Calculated properties

| Formula | System | Theory | Remark | Transition-state destabilisation relative to the clean surface, both energies referenced to the gas (positive = less stable) [eV] |
|---|---|---|---|---|
| splitting of Ru(CO)₄* into Ru(CO)₃* and CO* on the (0001) face of ruthenium with preadsorbed oxygen at 5.9 × 10¹⁴ cm⁻² | 1.02 nm² of surface per periodic cell | rev-vdW-DF2 | this method missed its lab check on clean surfaces' barriers; the layer rearranges into a higher form than its reference, and a lower one may exist; the clean surface's value is doubtful | 1.05 |